Computed values

Calculations on Al3In3N4As2 (space group No. 156) with DFT-PBEsol yield a calculated Eg of 0.00 eV. Calculations on FeAl3La4O12 (space group No. 229) with DFT-PBE yield a calculated Eg of 0.00 eV.